DFT results

1. orthorhombic PtZnZr (Cmcm, #63): DFT-PBEsol bulk elastic modulus 166 GPa
2. orthorhombic CN2NbV2 (Amm2, #38): SevenNet-0 (machine-learned potential) bulk elastic modulus 328 GPa
3. Hg2Zn3S2Te3 (R3m): PET-MAD-S 1.6 (machine-learned potential) bulk elastic modulus 49 GPa
4. orthorhombic HfNZr (Pmn21, #31): MACE-MPA-0 (machine-learned potential) bulk elastic modulus 176 GPa
5. Al5P4As (I-4m2): PET-OMAD-S+D3(BJ) (machine-learned potential) bulk elastic modulus 84 GPa
6. cubic MgNiRuZr (F-43m, #216): DFT-PBEsol bulk elastic modulus 150 GPa
7. monoclinic Ca2ClN2 (C2/c, #15): DFT-PBEsol bulk elastic modulus 56 GPa
8. HfSi (Fm-3m): DFT-r2SCAN bulk elastic modulus 125 GPa
9. trigonal Hf2PtS6 (P-3m1, #164): rVV10 bulk elastic modulus 44 GPa
10. Ba2Sr2AsSbBr2 (P2/m): PET-MAD-S 1.6 (machine-learned potential) bulk elastic modulus 25 GPa
11. monoclinic C2TaV2 (C2/c, #15): MACE-MPA-0 (machine-learned potential) bulk elastic modulus 262 GPa
12. monoclinic ordered SnS0.5Se1.5 (C2, #5): DFT-PBEsol bulk elastic modulus 13 GPa
13. Mg4ZnCdO6 (C2/m): SevenNet-0+D3(BJ) (machine-learned potential) bulk elastic modulus 151 GPa
14. tetragonal Cs2SnSrTe4 (I-42m, #121): DFT-PBEsol bulk elastic modulus 15 GPa
15. Zn2PCl2 (C2/m): MACE-MPA-0 (machine-learned potential) bulk elastic modulus 33 GPa
16. trigonal RbSbSn (P3m1, #156): DFT-PBEsol bulk elastic modulus 23 GPa